Computed values

Task: estimate the r²SCAN+SOC + Boltzmann transport with a constant mean free path result for Hg$_3$La (P6$_3$/mmc) (crystal structure from r2SCAN) (remark: not checked against measurements).
Answer: transverse ordinary magnetoresistance Δρ/ρ$_0$ (three-axis mean, B × mean free path = 100 T·nm) 3.1 %, transverse ordinary magnetoresistance Δρ/ρ$_0$ (three-axis mean, B × mean free path = 1000 T·nm) 76 %, longitudinal orbital MR (three-axis average, field × mean free path = 100 T nm) 1.3 % and longitudinal orbital MR (three-axis average, field × mean free path = 1000 T nm) 23 %